Computed values

* clean Ge(111)-2×2 with adatoms, reaction SiH3Cl(g) → SiH2Cl* + H* (dissociative adsorption; SiH2Cl goes to the Ge rest atom and H to the Ge adatom) at an adatom and the nearest rest atom (bare Ge and bare Ge), 1.66 nm² cell: transition-state theory on RPBE//r2SCAN+rVV10 (remark: r2SCAN+rVV10 missed its lab check on barriers) log10 of the rate in s⁻¹ per unoccupied site for gas-phase reactant at 1 Torr crossing the barrier at 300 °C -7.4, log10 of the rate in s⁻¹ per unoccupied site for gas-phase reactant at 1 Torr crossing the barrier at 400 °C -6.0, log10 of the rate in s⁻¹ per unoccupied site for gas-phase reactant at 1 Torr crossing the barrier at 500 °C -5.0
* α-cristobalite SiO₂(101) terminated by 4.9 non-geminal single silanol groups per nm², reaction O-VOCl2* + H2O → O-VCl2(OH)2* (addition across a double bond; following O-H* + VOCl3 → O-VOCl2* + HCl; the grafted V is bonded to one O of the surface), 1.63 nm² surface cell: transition-state theory on r2SCAN+rVV10 (remark: not checked against measurements) log10 of the rate in s⁻¹ per unoccupied site for gas-phase reactant at 1 Torr crossing the barrier at 100 °C -3.0, log10 of the rate in s⁻¹ per unoccupied site for gas-phase reactant at 1 Torr crossing the barrier at 200 °C -2.3, log10 of the rate in s⁻¹ per unoccupied site for gas-phase reactant at 1 Torr crossing the barrier at 300 °C -1.8, log10 of the rate in s⁻¹ per unoccupied site for gas-phase reactant at 1 Torr crossing the barrier at 400 °C -1.5, log10[k(100 °C)/s⁻¹], starting from the adsorbed state -1.3, log10[k(200 °C)/s⁻¹], starting from the adsorbed state 1.3
* amorphous Si3N4 with 4.3 NH2 and 4.3 NH per nm², reaction NH2* + H2O2 → OOH* + NH3 (surface group's replacement), 1.16 nm² supercell: transition-state theory on r2SCAN+rVV10 (remark: not checked against measurements; its edge-sharing tetrahedra may be unusually reactive; one patch of a glass that a learned potential made) log10 of the gas-surface reaction rate per available site (s⁻¹) at a reactant partial pressure of 1 Torr and 200 °C -1.6, log10 of the gas-surface reaction rate per available site (s⁻¹) at a reactant partial pressure of 1 Torr and 300 °C -1.3, log10 of the gas-surface reaction rate per available site (s⁻¹) at a reactant partial pressure of 1 Torr and 400 °C -1.1, base-10 log of the elementary-step rate constant, in s⁻¹, from the adsorbed initial state at 100 °C -3.7, base-10 log of the elementary-step rate constant, in s⁻¹, from the adsorbed initial state at 200 °C -0.5, base-10 log of the elementary-step rate constant, in s⁻¹, from the adsorbed initial state at 300 °C 1.7